Simulation summary

Compound & Case & Theory & Remark & Shortest As-Ta bond length between adsorbate and surface [angstrom] \\
\hline
AsH$_{3}$ adsorbed on bare θ-TaN(0001), ending in Ta & coverage 1.12 per nm², reacted: split into AsH (on Ta) and 2 × H (on Ta), 2 As-H bonds opened & vdW-DF2 & the surface is metastable, as it has a lower form & 2.68 \\